DFT results

Task: estimate the PBE0-D3(BJ)//ωB97X-D3(BJ) result for the precursor complex for gas-phase conversion of Si(CH3)3(OCH3) and Si(OH)(OSiH3)3 into Si(OH)(CH3)3 and Si(OCH3)(OSiH3)3 (singlet; second reactant: a molecular model of a lone silanol; surface modeled: silica) (remark: not checked against measurements).
Answer: enthalpy at 298 K relative to the separated reactants -44.5 kJ/mol

Task: estimate the ωB97M-V//ωB97X-D3(BJ) result for the gas-phase dissociation B(SiMe3)Cl2⁺ → B(SiMe3)Cl⁺ + Cl (remark: not checked against measurements).
Answer: dissociation energy at 0 K 2.53 eV

Q: What does r²SCAN give for a free-standing 1.13 nm thick (110) film of MoSi2 (I4/mmm) (5 atomic layers, with 5.6 N atoms/nm² adsorbed in an ordered layer on the top face, 300 K, current along [1-1-1], by projection on atomic spheres)?
A: The share of the ballistic conductance (on the adsorbed N) is 3.7 %, the share of the ballistic conductance (layer 1 from the top, Mo/Si) is 21.5 %, the share of the ballistic conductance (layer 2 from the top, Mo/Si) is 7.0 %, the share of the ballistic conductance (layer 3 from the top, Mo/Si) is 7.1 %, the share of the ballistic conductance (layer 4 from the top, Mo/Si) is 8.1 % and the share of the ballistic conductance (layer 5 from the top, Mo/Si) is 52.5 %.

Task: estimate the harmonic transition-state theory on RPBE//rev-vdW-DF2 result for the dissociation of adsorbed CH3CH into adsorbed CH2CH and H on the Co/Si-terminated CoSi(100) surface.
Answer: log10 of the forward rate constant in s⁻¹ (200 °C) 10.7, log10 of the forward rate constant in s⁻¹ (300 °C) 11.2, log10 of the forward rate constant in s⁻¹ (400 °C) 11.5 and log10 of the backward rate constant in s⁻¹ (300 °C, per site at unit coverages) 10.0

Task: estimate the LAK on r2SCAN geometries result for an In atom (bonded to 4 O; to 5 O without the defect; 3.78 Å from the defect) at an O vacancy holding one H (charge -1; as H on metal; the missing O was bonded to 1 In, 1 Ga and 2 Zn; nearest metals Ga at 1.7 Å, Zn at 1.9 Å, In at 2.4 Å, Zn at 2.5 Å and Ga at 3.5 Å) in melt-quenched amorphous InGaZnO4 (quench rate 3 K/ps) (remark: such values missed their lab check, which had only other elements; a learned potential made the glass; it may ionize in a larger cell; metals trap two of the electrons, and in HSE06 such forms are almost never as stable as charge +1).
Answer: quadrupole coupling C_Q of ¹¹⁵In 189 MHz

Q: What does r2SCAN on HSE06 geometries give for interstitial Cu in α-quartz SiO2 (P3221) (charge 0, spin 1/2, about C2 symmetry, nucleus: O with 2 Si at 1.61 to 1.62 Å, 3.35 Å from the atom with the most spin, mean of 2 alike) (remark: this charge is never the stable one)?
A: The quadrupole coupling eQVzz/h of ¹⁷O is -5.24 MHz and the net spin on the atom (in its Voronoi cell) is 0.011 electrons.

Task: estimate the B2GP-PLYP-D3(BJ)//ωB97X-D3(BJ) result for the gas-phase dissociative ionization e⁻ + CF3CF2CHF2 → n-C3F7 + H⁺ + 2 e⁻ (parent molecule: 1,1,1,2,2,3,3-heptafluoropropane) (remark: this method's mean absolute error is over its lab check's limit).
Answer: thermochemical threshold energy at 0 K 17.83 eV

Task: estimate the r2SCAN+rVV10//rev-vdW-DF2 result for SiCl2N(C(CH3)(NCH(CH3)2))(CH(CH3)2) adsorbed on Ni-terminated δ-Ni2Si(100) (axes b < a < c) (remark: the same calculation in rev-vdW-DF2 missed its lab check).
Answer: formation energy (against CH4(g), NH3(g), SiH4(g), HCl(g) and H2(g)) 2.76 eV

Q: What does HSE06-D3(BJ)//r2SCAN+rVV10 give for an inhibitor layer of (dimethylamino)trimethylsilane (bound by SiMe3(NMe2) + H* → SiC3H9* + C2H7N) on hydroxylated rutile SnO2(110), with 4.7 terminal OH and 4.7 bridging OH per nm² (in-plane cell area 1.29 nm²) (remark: r2SCAN+rVV10 missed its lab check on layers' densities and losses; this layer may not form)?
A: The reaction energy per added molecule (from 0 to 0.8 per nm²) is -0.89 eV, the reaction energy per added molecule (from 0.8 to 1.6 per nm²) is -0.96 eV, the reaction energy per added molecule (from 1.6 to 2.3 per nm²) is -1.00 eV and the reaction energy per added molecule (from 2.3 to 3.1 per nm²) is 0.34 eV.

Task: estimate the HSE06 on r2SCAN geometries result for an O atom (neighbours Ga at 1.91 Å (which has 3 O), Zn at 1.94 Å (4 O), Zn at 1.99 Å (4 O), In at 2.31 Å (6 O); 2.91 Å from the defect) at an O vacancy (charge +1; the missing O was bonded to 2 In and 1 Ga; nearest metals Ga at 1.9 Å, In at 2.2 Å, In at 2.3 Å, Zn at 2.9 Å and In at 3.7 Å) in In-Ga-Zn oxide (amorphous, 1:2:1 metal atomic ratio) (remark: not checked against measurements; a learned potential made the glass; this form is never the stable one in HSE06).
Answer: isotropic ¹⁷O hyperfine coupling -51.1 MHz, principal ¹⁷O hyperfine value (smallest in size) -40.7 MHz, principal ¹⁷O hyperfine value (middle in size) -41.0 MHz and principal ¹⁷O hyperfine value (largest in size) -71.5 MHz

Q: What does vdW-DF2 give for NH2 adsorbed on bare θ-TaN(0001), ending in Ta (coverage 1.12 per nm², reacted: split into NH (on Ta) and H (on Ta), 1 N-H bond opened) (remark: the same calculation in r2SCAN+rVV10 missed its lab check; the surface is metastable, as it has a lower form; other products may be lower)?
A: The reactive adsorption energy from the gas (negative if exothermic) is -5.76 eV.

Task: estimate the HSE06 on r2SCAN geometries result for a Zn atom (bonded to 4 O; 2.70 Å from the defect) at an O vacancy holding two H (charge 0; as two H on metals; the missing O was bonded to 3 Ga; nearest metals Ga at 1.6 Å, Ga at 2.2 Å, Ga at 3.1 Å, Zn at 3.2 Å and Ga at 3.3 Å) in amorphous Ga-Zn oxide (Ga:Zn = 2:1) (remark: such values missed their lab check; a learned potential made the glass).
Answer: quadrupole coupling C_Q of ⁶⁷Zn 17.1 MHz